Relaxed structures from a DFT study of these cases:
- H2O adsorbed on a full inhibitor layer of butanoic acid (bound by nPrCOOH → C4H7O2* + ½ H2; 6.3 per nm²) on bare Ru(0001)
- the reaction C4H7O2* + H2O → nPrCOOH + OH* at a full inhibitor layer of butanoic acid (bound by nPrCOOH → C4H7O2* + ½ H2; 6.3 per nm²) on bare Ru(0001)

They can include metastable forms and reference structures, such as a clean host or a free molecule. Learned potentials proposed many of the starting structures, and made any amorphous part.

A slab (C40H72O21Ru100), relaxed in r2SCAN+rVV10 with the first 50 atoms held:
233
Lattice="13.485 0 0 -6.7425 11.6784 0 0 0 27.5" pbc="T T F"
Ru 0 1.557 6
Ru 2.697 1.557 6
Ru 5.394 1.557 6
Ru 8.091 1.557 6
Ru 10.788 1.557 6
Ru -1.349 3.893 6
Ru 1.348 3.893 6
Ru 4.045 3.893 6
Ru 6.742 3.893 6
Ru 9.439 3.893 6
Ru -2.697 6.229 6
Ru 0 6.229 6
Ru 2.697 6.229 6
Ru 5.394 6.229 6
Ru 8.091 6.229 6
Ru -4.046 8.564 6
Ru -1.349 8.564 6
Ru 1.348 8.564 6
Ru 4.045 8.564 6
Ru 6.742 8.564 6
Ru -5.394 10.9 6
Ru -2.697 10.9 6
Ru 0 10.9 6
Ru 2.697 10.9 6
Ru 5.394 10.9 6
Ru 1.348 0.779 8.126
Ru 4.045 0.779 8.126
Ru 6.742 0.779 8.126
Ru 9.439 0.779 8.126
Ru 12.136 0.779 8.126
Ru 0 3.114 8.126
Ru 2.697 3.114 8.126
Ru 5.394 3.114 8.126
Ru 8.091 3.114 8.126
Ru 10.788 3.114 8.126
Ru -1.349 5.45 8.126
Ru 1.348 5.45 8.126
Ru 4.045 5.45 8.126
Ru 6.742 5.45 8.126
Ru 9.439 5.45 8.126
Ru -2.697 7.786 8.126
Ru 0 7.786 8.126
Ru 2.697 7.786 8.126
Ru 5.394 7.786 8.126
Ru 8.091 7.786 8.126
Ru -4.046 10.121 8.126
Ru -1.349 10.121 8.126
Ru 1.348 10.121 8.126
Ru 4.045 10.121 8.126
Ru 6.742 10.121 8.126
Ru 2.695 1.561 10.25
Ru 10.787 1.565 10.247
Ru -4.048 8.567 10.249
Ru 2.695 10.901 10.243
Ru 0.005 1.561 10.255
Ru 5.398 1.553 10.255
Ru 8.085 1.559 10.252
Ru -1.345 3.888 10.271
Ru 1.348 3.892 10.265
Ru 4.046 3.893 10.255
Ru 6.747 3.891 10.257
Ru 9.442 3.898 10.26
Ru -2.697 6.226 10.256
Ru 0.008 6.228 10.261
Ru 2.695 6.231 10.255
Ru 5.399 6.226 10.258
Ru 8.088 6.222 10.261
Ru -1.341 8.561 10.259
Ru 1.347 8.558 10.263
Ru 4.044 8.564 10.256
Ru 6.745 8.565 10.259
Ru -5.396 10.895 10.261
Ru -2.699 10.901 10.254
Ru -0.001 10.899 10.253
Ru 5.403 10.892 10.254
Ru 9.426 0.777 12.238
Ru 1.356 0.759 12.298
Ru 4.041 0.774 12.256
Ru 6.757 0.783 12.315
Ru 12.113 0.799 12.271
Ru 0.027 3.13 12.313
Ru 2.727 3.099 12.3
Ru 5.373 3.123 12.293
Ru 8.09 3.092 12.294
Ru 10.788 3.086 12.321
Ru 1.355 5.437 12.306
Ru 4.046 5.445 12.261
Ru 9.466 5.446 12.299
Ru -1.371 5.47 12.295
Ru 6.749 5.461 12.315
Ru -2.699 7.783 12.257
Ru 0.007 7.801 12.321
Ru 2.722 7.768 12.307
Ru 5.366 7.793 12.302
Ru 8.09 7.766 12.294
Ru -4.023 10.103 12.297
Ru -1.377 10.139 12.293
Ru 1.336 10.116 12.289
Ru 4.03 10.137 12.272
Ru 6.756 10.133 12.315
O 8.034 2.893 14.347
O 7.999 7.596 14.339
O 1.292 0.576 14.361
O 6.91 0.949 14.418
O 11.872 0.873 14.356
O 2.952 2.977 14.385
O 5.184 3.192 14.382
O 0.136 3.333 14.379
O 1.283 5.269 14.372
O 9.673 5.423 14.372
O -1.575 5.581 14.371
O 6.851 5.66 14.39
O 2.937 7.69 14.402
O 5.171 7.82 14.402
O 0.093 8.049 14.414
O -3.802 9.964 14.385
O 1.287 9.952 14.382
O -1.58 10.266 14.379
O 3.903 10.288 14.402
O 6.833 10.351 14.393
O 10.803 2.83 14.502
H 2.946 10.373 14.613
H 4.404 11.114 14.611
C 0.671 4.327 14.947
C -2.696 5.504 14.95
C 7.404 6.656 14.937
C -6.078 11.33 14.95
C 11.214 1.765 14.998
C 7.432 1.969 14.956
C 4.065 3.106 14.962
C 4.054 7.796 14.985
C 0.666 9.011 14.979
C -2.694 10.141 14.96
H 9.862 0.81 16.248
H -1.853 7.603 16.225
H 3.145 0.575 16.306
H 4.886 0.59 16.278
H 3.132 5.194 16.329
H 4.871 5.236 16.276
C 10.833 1.306 16.391
C -2.696 5.652 16.443
C 7.387 6.746 16.441
H -3.586 7.596 16.386
C -2.704 10.317 16.45
H -0.136 1.748 16.481
C 7.375 2.098 16.461
C 4.053 3.274 16.452
H 8.331 3.995 16.476
H 6.615 4.083 16.472
C 0.595 4.372 16.451
C 4.035 7.862 16.495
H 6.545 8.697 16.546
H 8.263 8.688 16.519
C 0.637 9.073 16.485
C -6.144 11.425 16.456
H 1.57 1.637 16.621
H -0.142 6.369 16.634
H -0.108 11.072 16.593
H 11.522 0.508 16.672
H -0.316 3.85 16.748
H 1.573 6.248 16.74
H 3.156 9.814 16.747
C 4.026 0.129 16.771
H 6.475 1.597 16.822
H 1.418 3.763 16.833
C 4.026 4.761 16.779
H 6.524 6.198 16.82
H 8.26 6.2 16.807
C -2.675 7.142 16.78
H 3.154 7.317 16.833
H -0.251 8.541 16.83
H 1.483 8.483 16.849
H 4.894 9.809 16.801
H 6.441 10.91 16.795
H 1.608 10.969 16.769
H 8.204 1.526 16.884
H 3.172 2.785 16.865
H 4.936 2.815 16.889
C 7.445 3.54 16.922
H -1.824 5.155 16.861
H 9.9 5.183 16.862
H 4.907 7.334 16.874
H -3.585 9.832 16.87
H -1.822 9.852 16.883
H -5.31 10.846 16.861
C 0.648 1.172 16.969
C 7.406 8.172 16.954
C 0.654 5.758 17.059
C 4.011 9.254 17.119
C 0.677 10.478 17.061
H 10.003 3.084 17.262
C 10.724 2.31 17.521
H 11.685 2.811 17.66
C 4.048 0.371 18.273
C 4.069 4.992 18.282
C -2.537 7.387 18.276
C 7.445 3.676 18.436
C 0.528 1.258 18.481
H 3.853 1.414 18.528
C 7.437 8.233 18.472
H -2.755 8.423 18.544
C 0.569 5.699 18.577
H 3.822 6.02 18.553
H -1.528 7.161 18.619
C 3.946 9.162 18.637
C 0.546 10.468 18.577
H 5.014 0.099 18.698
H 9.35 1.134 18.733
H 7.411 4.724 18.744
H 5.058 4.77 18.683
H -0.396 0.792 18.831
C 10.33 1.611 18.818
H 0.526 2.295 18.826
H 3.359 4.337 18.794
H -3.221 6.748 18.84
H 7.333 9.258 18.841
H -3.452 11.439 18.772
H 6.581 3.172 18.881
H 8.336 3.231 18.88
H -0.381 5.267 18.904
H 6.627 7.64 18.907
H 8.371 7.831 18.866
H -0.38 9.976 18.888
H 1.354 0.745 18.977
H 1.364 5.077 18.991
H 0.657 6.691 19.03
H 3.082 8.57 18.954
H 4.835 8.682 19.045
H 1.372 9.928 19.042
H 0.539 11.48 18.988
H 11.047 0.829 19.071
H 3.857 10.15 19.094
H 10.292 2.307 19.657

A slab (C40H72O21Ru100), relaxed in r2SCAN+rVV10 with the first 50 atoms held:
233
Lattice="13.485 0 0 -6.7425 11.6784 0 0 0 27.5" pbc="T T F"
Ru 0 1.557 6
Ru 2.697 1.557 6
Ru 5.394 1.557 6
Ru 8.091 1.557 6
Ru 10.788 1.557 6
Ru -1.349 3.893 6
Ru 1.348 3.893 6
Ru 4.045 3.893 6
Ru 6.742 3.893 6
Ru 9.439 3.893 6
Ru -2.697 6.229 6
Ru 0 6.229 6
Ru 2.697 6.229 6
Ru 5.394 6.229 6
Ru 8.091 6.229 6
Ru -4.046 8.564 6
Ru -1.349 8.564 6
Ru 1.348 8.564 6
Ru 4.045 8.564 6
Ru 6.742 8.564 6
Ru -5.394 10.9 6
Ru -2.697 10.9 6
Ru 0 10.9 6
Ru 2.697 10.9 6
Ru 5.394 10.9 6
Ru 1.348 0.779 8.126
Ru 4.045 0.779 8.126
Ru 6.742 0.779 8.126
Ru 9.439 0.779 8.126
Ru 12.136 0.779 8.126
Ru 0 3.114 8.126
Ru 2.697 3.114 8.126
Ru 5.394 3.114 8.126
Ru 8.091 3.114 8.126
Ru 10.788 3.114 8.126
Ru -1.349 5.45 8.126
Ru 1.348 5.45 8.126
Ru 4.045 5.45 8.126
Ru 6.742 5.45 8.126
Ru 9.439 5.45 8.126
Ru -2.697 7.786 8.126
Ru 0 7.786 8.126
Ru 2.697 7.786 8.126
Ru 5.394 7.786 8.126
Ru 8.091 7.786 8.126
Ru -4.046 10.121 8.126
Ru -1.349 10.121 8.126
Ru 1.348 10.121 8.126
Ru 4.045 10.121 8.126
Ru 6.742 10.121 8.126
Ru -1.344 3.885 10.246
Ru 9.433 3.892 10.247
Ru -2.698 6.236 10.249
Ru 0.004 6.232 10.244
Ru 0.004 1.557 10.263
Ru 2.695 1.561 10.252
Ru 5.4 1.554 10.259
Ru 8.089 1.553 10.265
Ru 10.785 1.556 10.254
Ru 1.351 3.887 10.257
Ru 4.042 3.893 10.254
Ru 6.744 3.893 10.257
Ru 2.696 6.232 10.251
Ru 5.399 6.227 10.255
Ru 8.086 6.227 10.26
Ru -4.041 8.566 10.266
Ru -1.344 8.562 10.269
Ru 1.346 8.557 10.261
Ru 4.043 8.565 10.255
Ru 6.748 8.566 10.258
Ru -5.398 10.894 10.263
Ru -2.699 10.898 10.257
Ru 0.005 10.899 10.257
Ru 2.696 10.903 10.251
Ru 5.401 10.898 10.26
Ru -1.339 5.456 12.232
Ru 1.348 0.76 12.298
Ru 4.043 0.776 12.259
Ru 6.748 0.792 12.318
Ru 9.462 0.757 12.307
Ru 12.108 0.783 12.305
Ru 0.006 3.137 12.307
Ru 2.713 3.102 12.303
Ru 5.36 3.131 12.295
Ru 8.08 3.103 12.297
Ru 10.789 3.124 12.267
Ru 1.349 5.434 12.296
Ru 4.044 5.448 12.256
Ru 6.742 5.463 12.315
Ru 9.464 5.457 12.274
Ru -2.684 7.749 12.324
Ru 0.013 7.791 12.317
Ru 2.721 7.768 12.301
Ru 5.364 7.805 12.291
Ru 8.074 7.774 12.299
Ru -4.021 10.114 12.303
Ru -1.373 10.142 12.295
Ru 1.352 10.105 12.292
Ru 4.042 10.117 12.259
Ru 6.75 10.135 12.319
O 1.26 0.605 14.347
O 8.002 2.941 14.349
O 7.942 7.615 14.348
O 1.292 9.934 14.342
O 9.673 0.636 14.403
O 11.905 0.811 14.407
O 6.832 1.019 14.396
O 2.9 3.01 14.4
O 5.132 3.234 14.381
O 10.822 3.213 14.394
O -0.041 3.459 14.437
O 1.262 5.282 14.379
O 9.735 5.496 14.356
O 6.81 5.672 14.405
O 2.938 7.632 14.394
O 5.158 7.939 14.373
O 0.135 8.005 14.385
O -3.809 10.074 14.383
O -1.573 10.249 14.368
O 6.856 10.346 14.398
O -2.634 7.432 14.498
H -1.712 3.334 14.621
H 10.313 4.039 14.599
C 7.399 2.004 14.946
C 7.357 6.673 14.949
C 0.68 9.001 14.934
C -6.075 11.34 14.945
C 10.782 0.77 14.988
C 4.018 3.147 14.969
C 0.613 4.404 14.992
C -3.07 6.376 14.995
C 4.05 7.802 14.964
C -2.69 10.166 14.954
H 4.899 0.591 16.21
H 4.882 5.261 16.219
H -1.795 5.416 16.341
H 4.903 9.899 16.255
H 3.172 0.584 16.434
H 3.154 5.267 16.428
C -2.752 5.945 16.409
C 0.634 9.087 16.437
H 3.171 9.888 16.439
C -2.677 10.316 16.447
C 10.778 0.848 16.499
H 1.527 1.694 16.504
C 7.382 2.076 16.452
C 4.036 3.317 16.461
C 0.6 4.491 16.5
H 1.559 6.387 16.497
C 7.376 6.746 16.457
C 4.066 7.95 16.458
H 8.363 8.629 16.531
H 1.567 10.996 16.539
C -6.081 11.425 16.451
H -0.191 1.692 16.617
H 8.343 3.977 16.59
H 6.624 4.064 16.589
H -0.146 6.487 16.627
H 6.648 8.744 16.6
H -0.148 11.066 16.606
H 10.006 5.176 16.677
C 4.096 0.127 16.79
H 8.231 1.486 16.808
H 6.497 1.557 16.819
H 9.909 2.801 16.763
H 11.65 2.8 16.777
C 4.071 4.806 16.794
H 8.226 6.149 16.798
H 1.474 8.5 16.818
H -0.263 8.571 16.775
C 4.087 9.431 16.812
H -5.207 10.872 16.803
H 6.543 10.878 16.836
H 9.9 0.313 16.861
H 11.653 0.316 16.865
H 3.157 2.847 16.902
H 4.919 2.83 16.868
H 1.444 3.894 16.857
H -0.291 3.992 16.888
H 6.497 6.235 16.852
H 3.189 7.469 16.89
H 4.952 7.465 16.86
H -3.56 9.845 16.877
H -1.799 9.821 16.855
C 0.695 1.17 16.975
C 7.455 3.489 16.996
C 0.709 5.921 16.994
C 7.486 8.163 16.984
C 0.703 10.499 16.979
C 10.775 2.244 17.116
H -1.757 7.558 17.439
H -3.491 7.711 17.378
C -2.686 6.99 17.509
C 4.29 0.359 18.282
C 4.257 5.038 18.287
C 4.246 9.641 18.311
C 0.795 1.219 18.491
C 7.465 3.513 18.516
C 0.824 6.029 18.505
C 7.544 8.214 18.503
C 0.766 10.514 18.498
H 5.304 0.106 18.588
H 4.106 1.398 18.562
C 10.779 2.153 18.636
H 5.265 4.77 18.599
H 4.086 6.079 18.566
H 5.254 9.382 18.636
H 4.055 10.674 18.606
H 1.744 0.807 18.836
H 0.834 7.074 18.829
H 0.717 2.242 18.871
H 6.576 3.022 18.925
H 8.333 2.988 18.913
H 3.564 4.421 18.866
H 7.489 4.535 18.905
H 1.738 5.56 18.866
C -2.796 6.324 18.874
H 6.667 7.736 18.949
H 8.421 7.692 18.89
H 3.553 9.005 18.869
H 7.584 9.244 18.87
H -0.121 10.048 18.938
H 1.633 9.96 18.861
H -3.132 11.411 18.866
H 0.834 11.532 18.893
H 0.003 0.629 18.959
H 9.935 1.559 18.996
H 11.69 1.675 18.998
H -0.011 5.538 19.009
H -2.034 5.553 18.996
H 9.718 5.836 18.99
H 10.713 3.141 19.097
H -2.679 7.043 19.688

A slab (C40H70O20Ru100), relaxed in r2SCAN+rVV10 with the first 50 atoms held:
230
Lattice="13.485 0 0 -6.7425 11.6784 0 0 0 27.5" pbc="T T F"
Ru 0 1.557 6
Ru 2.697 1.557 6
Ru 5.394 1.557 6
Ru 8.091 1.557 6
Ru 10.788 1.557 6
Ru -1.349 3.893 6
Ru 1.348 3.893 6
Ru 4.045 3.893 6
Ru 6.742 3.893 6
Ru 9.439 3.893 6
Ru -2.697 6.229 6
Ru 0 6.229 6
Ru 2.697 6.229 6
Ru 5.394 6.229 6
Ru 8.091 6.229 6
Ru -4.046 8.564 6
Ru -1.349 8.564 6
Ru 1.348 8.564 6
Ru 4.045 8.564 6
Ru 6.742 8.564 6
Ru -5.394 10.9 6
Ru -2.697 10.9 6
Ru 0 10.9 6
Ru 2.697 10.9 6
Ru 5.394 10.9 6
Ru 1.348 0.779 8.126
Ru 4.045 0.779 8.126
Ru 6.742 0.779 8.126
Ru 9.439 0.779 8.126
Ru 12.136 0.779 8.126
Ru 0 3.114 8.126
Ru 2.697 3.114 8.126
Ru 5.394 3.114 8.126
Ru 8.091 3.114 8.126
Ru 10.788 3.114 8.126
Ru -1.349 5.45 8.126
Ru 1.348 5.45 8.126
Ru 4.045 5.45 8.126
Ru 6.742 5.45 8.126
Ru 9.439 5.45 8.126
Ru -2.697 7.786 8.126
Ru 0 7.786 8.126
Ru 2.697 7.786 8.126
Ru 5.394 7.786 8.126
Ru 8.091 7.786 8.126
Ru -4.046 10.121 8.126
Ru -1.349 10.121 8.126
Ru 1.348 10.121 8.126
Ru 4.045 10.121 8.126
Ru 6.742 10.121 8.126
Ru 0.006 1.558 10.258
Ru 2.694 1.561 10.252
Ru 5.401 1.555 10.258
Ru 8.087 1.554 10.264
Ru 10.786 1.558 10.253
Ru -1.341 3.891 10.258
Ru 1.344 3.889 10.263
Ru 4.044 3.894 10.253
Ru 6.749 3.895 10.258
Ru 9.437 3.897 10.252
Ru -2.699 6.23 10.253
Ru 0.006 6.23 10.258
Ru 2.694 6.232 10.252
Ru 5.401 6.227 10.258
Ru 8.087 6.225 10.263
Ru -4.049 8.568 10.252
Ru -1.342 8.562 10.258
Ru 1.344 8.561 10.263
Ru 4.044 8.566 10.253
Ru 6.749 8.566 10.257
Ru -5.398 10.896 10.263
Ru -2.699 10.901 10.253
Ru 0.006 10.902 10.258
Ru 2.694 10.903 10.253
Ru 5.401 10.898 10.258
Ru 1.351 0.762 12.301
Ru 4.042 0.777 12.259
Ru 6.749 0.794 12.319
Ru 9.464 0.766 12.299
Ru 12.109 0.797 12.29
Ru 0.006 3.13 12.319
Ru 2.721 3.101 12.299
Ru 5.366 3.132 12.29
Ru 8.092 3.097 12.3
Ru 10.784 3.113 12.259
Ru 1.349 5.432 12.3
Ru 4.042 5.448 12.259
Ru 9.463 5.437 12.299
Ru -1.377 5.468 12.291
Ru 6.748 5.466 12.319
Ru -2.701 7.784 12.259
Ru 0.006 7.802 12.319
Ru 2.721 7.772 12.299
Ru 5.365 7.804 12.29
Ru 8.093 7.769 12.3
Ru -4.021 10.108 12.299
Ru -1.376 10.139 12.29
Ru 1.351 10.104 12.301
Ru 4.042 10.119 12.26
Ru 6.748 10.137 12.319
O 1.282 0.592 14.356
O 9.681 0.649 14.387
O 11.905 0.937 14.37
O 6.822 1.024 14.4
O 8.024 2.926 14.355
O 2.938 2.983 14.387
O 5.161 3.274 14.369
O 0.078 3.358 14.401
O 1.28 5.259 14.354
O 9.679 5.318 14.387
O -1.583 5.611 14.371
O 6.82 5.695 14.401
O 2.937 7.649 14.387
O 8.023 7.596 14.353
O 5.16 7.948 14.371
O 0.082 8.03 14.399
O 1.283 9.932 14.356
O -3.804 9.987 14.387
O -1.58 10.276 14.371
O 6.824 10.367 14.399
C 10.792 0.829 14.958
C 7.397 2.006 14.951
C 4.048 3.164 14.957
C 0.654 4.339 14.951
C -2.696 5.5 14.958
C 7.395 6.677 14.95
C 4.047 7.834 14.958
C 0.656 9.011 14.951
C -2.693 10.166 14.958
C -6.087 11.348 14.951
H 4.883 0.636 16.2
H 11.62 2.979 16.192
H 4.883 5.31 16.191
H -1.865 7.646 16.194
H 4.877 9.983 16.194
H 3.146 0.619 16.326
H 9.885 2.959 16.346
H 3.143 9.966 16.346
C 10.794 1.026 16.445
C 4.051 3.359 16.444
H 3.149 5.296 16.359
C -2.694 5.694 16.446
H -3.598 7.632 16.368
C 4.048 8.031 16.445
C -2.692 10.363 16.444
C 7.366 2.092 16.457
C 0.625 4.426 16.457
C 7.364 6.769 16.456
C 0.622 9.095 16.457
C -6.12 11.431 16.457
H -0.139 1.744 16.58
H 1.577 1.656 16.625
H 8.306 4.004 16.588
H 6.59 4.077 16.589
H 1.563 6.34 16.576
H -0.154 6.41 16.591
H 8.302 8.681 16.563
H 6.586 8.753 16.582
H 1.568 11.003 16.614
H -0.148 11.083 16.578
C 4.052 0.18 16.746
C 10.799 2.521 16.75
H 8.22 1.517 16.827
H 6.485 1.565 16.824
H -0.256 3.9 16.826
H 1.479 3.852 16.826
C 4.064 4.853 16.754
H 6.481 6.245 16.825
H 8.216 6.194 16.829
C -2.682 7.188 16.758
H 1.475 8.521 16.83
H -0.26 8.566 16.819
C 4.055 9.526 16.751
H -5.269 10.854 16.827
H 6.482 10.904 16.819
H 9.915 0.552 16.881
H 11.678 0.558 16.873
H 3.17 2.889 16.88
H 4.932 2.886 16.872
H -1.813 5.221 16.874
H 9.91 5.222 16.881
H 3.169 7.558 16.881
H 4.931 7.563 16.875
H -3.571 9.889 16.88
H -1.809 9.898 16.876
C 0.681 1.166 17.004
C 7.425 3.509 16.995
C 0.686 5.844 16.992
C 7.426 8.189 16.984
C 0.676 10.51 17
C 4.161 0.441 18.242
C 10.932 2.779 18.245
C 4.21 5.105 18.248
C 4.187 9.782 18.246
C -2.531 7.437 18.253
C 0.648 1.179 18.524
H 3.913 1.47 18.503
C 7.432 3.534 18.516
H 10.683 3.807 18.511
C 0.703 5.874 18.512
H 3.979 6.137 18.519
C 7.448 8.228 18.504
H -2.75 8.47 18.525
C 0.653 10.53 18.52
H 3.969 10.818 18.51
H 5.171 0.239 18.602
H 11.949 2.583 18.587
H 5.224 4.891 18.583
H -1.518 7.211 18.585
H 5.195 9.553 18.593
H 10.269 2.122 18.814
H 3.538 4.458 18.819
H -3.208 6.795 18.824
H 3.5 9.146 18.811
H -3.259 11.466 18.799
H 1.473 0.599 18.941
H -0.279 0.74 18.905
H 0.724 2.195 18.922
H 8.282 2.98 18.915
H 6.527 3.075 18.925
H 7.491 4.555 18.903
H 1.558 5.322 18.907
H -0.198 5.414 18.929
H 0.764 6.896 18.897
H 8.306 7.681 18.9
H 6.549 7.77 18.928
H 7.508 9.253 18.881
H 1.489 9.963 18.934
H -0.265 10.081 18.909
H 0.718 11.549 18.912

A slab (C36H64O19Ru100), relaxed in r2SCAN+rVV10 with the first 50 atoms held:
219
Lattice="13.485 0 0 -6.7425 11.6784 0 0 0 27.5" pbc="T T F"
Ru 0 1.557 6
Ru 2.697 1.557 6
Ru 5.394 1.557 6
Ru 8.091 1.557 6
Ru 10.788 1.557 6
Ru -1.349 3.893 6
Ru 1.348 3.893 6
Ru 4.045 3.893 6
Ru 6.742 3.893 6
Ru 9.439 3.893 6
Ru -2.697 6.229 6
Ru 0 6.229 6
Ru 2.697 6.229 6
Ru 5.394 6.229 6
Ru 8.091 6.229 6
Ru -4.046 8.564 6
Ru -1.349 8.564 6
Ru 1.348 8.564 6
Ru 4.045 8.564 6
Ru 6.742 8.564 6
Ru -5.394 10.9 6
Ru -2.697 10.9 6
Ru 0 10.9 6
Ru 2.697 10.9 6
Ru 5.394 10.9 6
Ru 1.348 0.779 8.126
Ru 4.045 0.779 8.126
Ru 6.742 0.779 8.126
Ru 9.439 0.779 8.126
Ru 12.136 0.779 8.126
Ru 0 3.114 8.126
Ru 2.697 3.114 8.126
Ru 5.394 3.114 8.126
Ru 8.091 3.114 8.126
Ru 10.788 3.114 8.126
Ru -1.349 5.45 8.126
Ru 1.348 5.45 8.126
Ru 4.045 5.45 8.126
Ru 6.742 5.45 8.126
Ru 9.439 5.45 8.126
Ru -2.697 7.786 8.126
Ru 0 7.786 8.126
Ru 2.697 7.786 8.126
Ru 5.394 7.786 8.126
Ru 8.091 7.786 8.126
Ru -4.046 10.121 8.126
Ru -1.349 10.121 8.126
Ru 1.348 10.121 8.126
Ru 4.045 10.121 8.126
Ru 6.742 10.121 8.126
Ru 2.697 1.559 10.247
Ru 10.788 1.558 10.249
Ru 0.01 6.23 10.249
Ru -1.345 8.56 10.248
Ru 1.341 8.57 10.249
Ru 0.01 1.562 10.253
Ru 5.4 1.553 10.258
Ru 8.082 1.557 10.256
Ru -1.34 3.895 10.257
Ru 1.341 3.893 10.264
Ru 4.041 3.896 10.254
Ru 6.747 3.897 10.257
Ru 9.435 3.898 10.25
Ru -2.7 6.229 10.254
Ru 2.695 6.233 10.251
Ru 5.399 6.228 10.263
Ru 8.087 6.228 10.266
Ru -4.048 8.572 10.255
Ru 4.041 8.57 10.259
Ru 6.739 8.562 10.27
Ru -5.386 10.894 10.263
Ru -2.692 10.895 10.259
Ru 0.006 10.902 10.253
Ru 2.699 10.897 10.252
Ru 5.393 10.895 10.265
Ru 1.358 0.761 12.291
Ru 4.05 0.772 12.261
Ru 6.75 0.782 12.315
Ru 9.462 0.79 12.288
Ru 12.117 0.816 12.282
Ru 0.006 3.136 12.321
Ru 2.717 3.096 12.296
Ru 5.36 3.133 12.291
Ru 8.081 3.096 12.297
Ru 10.786 3.119 12.254
Ru 1.348 5.449 12.301
Ru 4.042 5.447 12.262
Ru 9.466 5.437 12.299
Ru -1.373 5.485 12.299
Ru 6.751 5.465 12.32
Ru -2.688 7.782 12.257
Ru -0.004 7.794 12.269
Ru 2.674 7.79 12.303
Ru 5.343 7.775 12.319
Ru 8.087 7.769 12.313
Ru -3.996 10.109 12.323
Ru -1.326 10.102 12.303
Ru 1.342 10.112 12.278
Ru 4.052 10.13 12.332
Ru 6.773 10.136 12.31
O 1.308 0.589 14.34
O 9.677 0.884 14.347
O 11.921 0.998 14.341
O 7.951 2.933 14.34
O 4.122 10.167 14.281
O 6.845 0.973 14.392
O 2.915 2.981 14.382
O 5.143 3.221 14.375
O 0.068 3.385 14.402
O 1.267 5.289 14.36
O 9.683 5.287 14.378
O -1.596 5.681 14.399
O 6.847 5.653 14.392
O 7.989 7.59 14.374
O 5.009 7.663 14.415
O 2.763 7.76 14.366
O -3.684 10.046 14.431
O -1.437 10.048 14.377
O 6.877 10.355 14.399
H 5.062 10.122 14.527
C 10.799 0.879 14.921
C 7.39 1.976 14.941
C -6.035 11.346 14.95
C 4.028 3.114 14.96
C 0.636 4.368 14.955
C -2.71 5.499 14.972
C 7.369 6.654 14.958
C 3.874 7.8 14.969
C -2.547 10.073 14.982
H 5.047 0.517 16.179
H 11.641 2.892 16.285
H 4.828 5.237 16.263
H -3.64 7.577 16.328
C 10.814 0.931 16.42
H 1.6 1.671 16.433
C 7.397 2.035 16.446
H 3.095 5.185 16.396
H 6.479 8.735 16.401
H 2.64 9.733 16.374
H 9.919 2.873 16.54
C 4.03 3.262 16.453
H 8.286 3.971 16.526
C 0.583 4.472 16.459
C -2.758 5.628 16.468
H -0.262 6.436 16.532
C 7.264 6.756 16.461
H -1.903 7.593 16.508
C 3.804 7.931 16.47
C -2.468 10.23 16.474
C -6.027 11.417 16.453
H 3.35 0.486 16.602
H 6.572 3.998 16.622
H 1.455 6.422 16.589
H -0.1 1.697 16.705
H 8.178 8.676 16.717
C 4.316 0.035 16.833
H 9.935 0.422 16.816
H 11.699 0.416 16.79
H 6.536 1.487 16.826
H 8.271 1.467 16.777
H -0.285 3.919 16.819
C 4.01 4.749 16.798
H 9.842 5.112 16.839
H 6.373 6.213 16.776
H 3.016 7.262 16.812
H -1.552 9.749 16.823
H 4.32 9.99 16.767
H -5.159 10.836 16.781
H 6.586 10.887 16.841
C 10.848 2.396 16.852
H 3.161 2.762 16.881
H 4.925 2.799 16.863
H 1.45 3.933 16.852
H -1.883 5.159 16.912
H 8.108 6.212 16.894
C -2.812 7.101 16.86
H 4.741 7.591 16.907
C 0.807 1.159 16.98
C 7.443 3.454 16.986
C 0.579 5.903 16.973
C 7.234 8.188 16.967
C 3.47 9.336 16.963
H -3.324 9.749 16.95
C 4.677 0.232 18.299
C 11.071 2.553 18.348
C 4.117 4.97 18.299
C -2.961 7.261 18.366
C 3.136 9.343 18.448
C 1.045 1.208 18.48
C 7.526 3.497 18.503
C 0.528 5.956 18.492
C 6.963 8.272 18.462
H -1.045 11.573 18.496
H 4.603 1.279 18.601
H 12.075 2.234 18.63
H 3.958 6.015 18.571
H 1.996 0.738 18.742
H 10.944 3.589 18.671
H 5.1 4.673 18.668
H -3.83 6.707 18.728
H 6.013 7.795 18.72
H -3.087 8.305 18.657
H 2.269 8.712 18.657
H 1.07 2.237 18.849
H 3.374 4.371 18.833
H 6.915 9.31 18.801
H 2.906 10.353 18.797
H 10.365 1.941 18.916
H 8.426 2.996 18.865
H 7.546 4.525 18.875
H -0.332 5.399 18.879
H 1.422 5.514 18.935
H -2.085 6.873 18.887
H 0.449 6.982 18.857
H -2.73 11.332 18.947
H 0.26 0.68 19.028
H 6.67 2.995 18.963
H 7.741 7.772 19.042
H 3.969 8.969 19.049
